- rhombohedral Cd3Hg2S2Se3 (R3m), Zn-for-Cd substitution (ZnCd) (site 1 of 3), 11.1% Zn substitution: HSE06 hybrid DFT unit cell dimension a 4.261 Å, c 52.14 Å, average of the 4 shortest interatomic distances from the doping site 2.486 Å, relative change in mean atomic volume -1.507 %
- monoclinic BCuSSe (Cc), As-for-S substitution (AsS), 1-in-10 replacement: r2SCAN meta-GGA unit cell dimension a 7.291 Å, unit-cell edge length b 7.296 Å, c 5.881 Å, average of the 2 shortest interatomic distances from the doping site 2.048 Å, relative change in mean atomic volume 0.909 %